ordered CdSnP₀.₅Sb₁.₅ (C2), +2.4% biaxial strain in the (001) plane / SOGGA / energy relative to the unstrained cell 7.364 meV/atom / mean in-plane stress, positive in tension 1.615 GPa
ordered Sn₀.₅Ge₂Si₀.₅N₄ (Pm), +1.8% shear strain between [100] and [010] / r2SCAN / energy relative to the unstrained cell 0.689 meV/atom / shear stress 0.960 GPa